[RPBE] Cu adatom at a close-packed step on Cu(100) with Zn at alternate step-edge sites (remark: the same calculation in r2SCAN+rVV10 missed its lab check on barriers; the added element's arrangement is assumed): terrace hopping barrier, upper terrace = 0.510 eV, activation energy for adatom hopping along the foot of the step = 0.326 eV, hopping barrier for interlayer transport down the step, measured from the upper-edge site = 0.648 eV, step-edge (Ehrlich–Schwoebel) barrier for interlayer hopping, descent saddle minus terrace saddle = 0.207 eV, energy barrier for an adatom at the upper step edge to descend by exchange with a step-edge atom = 0.338 eV, ΔEES for the exchange mechanism, ETS(descent) − ETS(terrace) = -0.103 eV
[PBEsol] isolated Ir adatom at an Mn-alloyed A-type step edge on Ir(111) (Mn in alternate edge sites) (remark: the same calculation in r2SCAN+rVV10 missed its lab check on barriers; the adatom is metastable, as it's lower once it enters or rearranges the surface; the added element's arrangement is assumed): terrace hopping barrier, upper terrace = 0.444 eV, activation energy for adatom hopping along the foot of the step = 1.447 eV, hopping barrier for interlayer transport down the step, measured from the upper-edge site = 0.855 eV, step-edge (Ehrlich–Schwoebel) barrier for interlayer hopping, descent saddle minus terrace saddle = 0.036 eV, energy barrier for an adatom at the upper step edge to descend by exchange with a step-edge atom = 0.098 eV, ΔEES for the exchange mechanism, ETS(descent) − ETS(terrace) = -0.720 eV